crystal, space group, case, measured, method, remark, calculated band gap [eV]
ZrCo5, "F-43m, no. 216", "-3.6% uniaxial strain along [111], other dimensions held", -, r²SCAN, -, 0.00
Mg2Pb2ZnSe5, "Imm2, no. 44", -, -, B3LYP, -, 2.27
SrAg2Pb2, "P4/nmm, no. 129", -, -, GGA-PBEsol, -, 0.00
Pb2MgSbAs, "Cmc21, no. 36", -, -, r²SCAN, -, 0.38
Al2Si4S11, "P-1, no. 2", -, -, HSE06+D3, -, 2.86
ordered Nb0.25Ta0.75B, "Pmm2, no. 25", -, -, r²SCAN, -, 0.00
C4H11NO2Te, Pmn21, at 1.5 GPa, -, M11, -, 8.89
CrNi6Sn, "P4/mmm, no. 123", +2% uniaxial strain along [001], -, PBEsol+DMFT, -, 0.00
Cs2NbO3F, "I4mm, no. 107", on the lattice of Rb2NbO3F, -, HSE, -, 3.03
Ti8Al4CN3, "P-3m1, no. 164", -1% uniaxial strain along [1-100], -, r²SCAN, -, 0.00
TiTaSTe3, "P3m1, no. 156", on the lattice of ZrTaSTe3, -, HSEsol, -, 0.00
cadmium(II) selenide (CdSe), "P63/mmc, no. 194", -, CdSe (phase not stated): band gap = 1.7 eV (n-type electrode), HSE, doubtful, 0.98
Cu4CoSn2S7, "C2, no. 5", -, -, GGA-PBEsol, not the ground state, 0.00
GaAl2B2As5, R3m, -, -, evGW0@r2SCAN, -, 1.14
CoIrAl2, "I4/mmm, no. 139", -, -, r²SCAN, -, 0.00
Na4AgI5, "R-3m, no. 166", -, -, TASK, -, 4.34
MgVF6, R-3, -, -, GGA-PBEsol, -, 0.00
Hg2NBr, P63/mmc, -, -, r²SCAN, -, 1.27
AgCu2SnSe4, "I-42m, no. 121", -, -, GGA-PBEsol, -, 0.00
Sr2In2Se5, "Ima2, no. 46", -, -, B1WC, -, 0.96
indium orthoniobate (InNbO4), "P2/c, no. 13", "+2% biaxial strain in the (001) plane, other dimensions held", -, MGGAC, -, 3.88
La2STeH2, "P-3m1, no. 164", -, -, GGA-PBEsol, -, 1.64
Cs2SnBrCl3I2, "Fmm2, no. 42", -, -, r²SCAN, -, 1.47
Pd3Co2AgIn2, "R3m, no. 160", -, -, GGA-PBEsol, -, 0.00